Compound	Case	Method	Remark	Nuclear quadrupole coupling constant C_Q of ⁷¹Ga [MHz]
amorphous InGaZnO4	Ga atom (bonded to 5 O; 2.80 Å from the defect) at an O vacancy (charge +2; the missing O was bonded to 2 In, 1 Ga and 1 Zn; nearest metals In at 2.3 Å, Zn at 2.4 Å, In at 2.5 Å, Ga at 2.8 Å and Zn at 3.3 Å)	HSE06 on r2SCAN geometries	such values missed their lab check; a learned potential made the glass	22.3